With DFT-PBEsol, we obtain for P substituting for Ge (next to 4 Ge) in Ge3Si (P63mc) (1 in 24) a lattice parameter along the a axis of 3.953 Å, a lattice parameter c of 12.91 Å, an average bond length at the dopant site (4 nearest neighbors) of 2.413 Å and a per-atom volume change ΔV/V_0 of -0.527 %. Calculations on TaSnS4 (P2/m, no. 10) with PBE+D3(BJ) yield a cell volume per atom of 21.3 Å³/atom. With DFT-PBEsol, we obtain for ilmenite-type lithium metatantalate (R-3, no. 148) (remark: doubtful) an electron band mass of 2.81 m0. Calculations on the (001) surface of B20 MnSi (P213) (8.9 Å film) with DFT (LDA) (remark: doubtful: it includes the strain energy of another functional's geometry) yield a surface energy of 2.74 J/m². Calculations on the (010) face of ScGa2Al3N6 (C2/m, no. 12) (8.9 Å thick film) with MACE-MPA-0+D3(BJ) (machine-learned potential) yield a surface energy of 2.73 J/m². With HSE06@PBE, we obtain for the (0001) face of β-trisilicon tetranitride (4.4 Å thick film) an E_vac − E_CBM of 4.07 eV. In the lab, Si3N4 (amorphous) shows an electron affinity of 2.1 eV. With DFT-PBEsol, we obtain for Sn substituting for Fe in monoclinic FePO4 (P21/c) (1 in 4) a total spin magnetic moment of the cell of 14 μ_B and a highest spin moment of any atom of 3.901 μ_B. Calculations on the (11-20) surface of GaBP2 (P3m1) (7.0 Å film) with DFT-PBEsol yield an average nearest-neighbor distance ⟨d_NN⟩ of 2.028 Å, a vertical distance between the film's topmost and bottommost nuclei of 6.032 Å and a shortest interatomic distance of 1.900 Å.